Computed values

| formula | space group | case | theory | remark | result |
|---|---|---|---|---|---|
| RuNiMgGa | F-43m, #216 | - | HISS | without LO-TO splitting | highest phonon wavenumber at q = 0 (without LO–TO splitting) 347 cm⁻¹ |
| Ti2PtCuIn2 | P-6m2, #187 | - | MACE-MPA-0 (machine-learned potential) | - | formation enthalpy -0.32 eV atom⁻¹ |
| Sb4AlNAs4 | I-4 | - | HSE06 | - | mean atomic volume 24.5 A^3/atom |
| BaSe3 | Cmcm | - | GGA-PBEsol | - | bulk modulus B_0 21 GPa |
| ordered Mg0.5Cd0.5Se0.25S0.75 | Pmm2, #25 | - | GGA-PBEsol | doubtful | ε(0) 24.1 |
| ordered HfSnTe1.5S2.5 | P1, #1 | - | r2SCAN+D3(BJ) | - | formation enthalpy -0.93 eV atom⁻¹ |
| trigonal elemental selenium | - | uniaxial ε_[1-100] = +1.5%, ε_⊥ = 0 | MACE-MPA-0+D3(BJ) (machine-learned potential) | - | minimum optical phonon frequency ω_min at the Γ point (imaginary modes negative) 81.56 cm⁻¹ |
| RuSn | Pm-3m, #221 | - | TM | - | mean atomic volume 16.4 A^3/atom |